- Rb2Mg5Sb4 (Cmcm): r2SCAN+rVV10 mean Bader basin volume (Rb) 29.7 Å³, mean Bader basin volume (Mg) 7.9 Å³, mean Bader basin volume (Sb) 58.7 Å³
- Mg6IrCu5 (Cmmm): DFT (r2SCAN) mean Bader basin volume (Mg) 5.6 Å³, mean Bader basin volume (Ir) 32.0 Å³, mean Bader basin volume (Cu) 23.1 Å³
- Tl2NpO4 (I4/mmm): r2SCAN+U mean Bader basin volume (Tl) 29.7 Å³, mean Bader basin volume (Np) 13.7 Å³, mean Bader basin volume (O) 14.4 Å³
- Zr2FeCo (P4/mmm): DFT (r2SCAN) mean Bader basin volume (Zr) 14.4 Å³, mean Bader basin volume (Fe) 18.2 Å³, mean Bader basin volume (Co) 18.6 Å³
- BaRhAg2In4 (R-3m): DFT (r2SCAN) mean Bader basin volume (Ba) 31.1 Å³, mean Bader basin volume (Rh) 20.1 Å³, mean Bader basin volume (Ag) 23.3 Å³, mean Bader basin volume (In) 24.2 Å³
- ZnSnAsP (I2_12_12_1): DFT (r2SCAN) mean Bader basin volume (Zn) 15.5 Å³, mean Bader basin volume (Sn) 23.4 Å³, mean Bader basin volume (As) 29.2 Å³, mean Bader basin volume (P) 27.5 Å³
- ZrCoNi (Imma): DFT (r2SCAN) mean Bader basin volume (Zr) 13.8 Å³, mean Bader basin volume (Co) 13.8 Å³, mean Bader basin volume (Ni) 13.9 Å³
- ZrNi6Al (P4/mmm): DFT (r2SCAN) mean Bader basin volume (Zr) 11.8 Å³, mean Bader basin volume (Ni) 13.0 Å³, mean Bader basin volume (Al) 5.3 Å³